gas-phase reaction [AlMe2(OiPr)]2 → 2 AlMe2(OiPr) | a collision-limit estimate on ωB97M-V//PBE0-D3(BJ) (remark: not checked against measurements) | upper limit of log10 k∞ (k∞ in s⁻¹) at 200 °C -7.0 | upper limit of log10 k∞ (k∞ in s⁻¹) at 300 °C -2.2 | upper limit of log10 k∞ (k∞ in s⁻¹) at 400 °C 1.1
the gas-phase reaction SbH2Ph → SbH2 + Ph | a collision-limit estimate on r2SCAN-D4//PBE0-D3(BJ) (remark: not checked against measurements) | upper limit of log10 k∞ (k∞ in s⁻¹) at 200 °C -10.1 | upper limit of log10 k∞ (k∞ in s⁻¹) at 300 °C -5.3 | upper limit of log10 k∞ (k∞ in s⁻¹) at 400 °C -1.9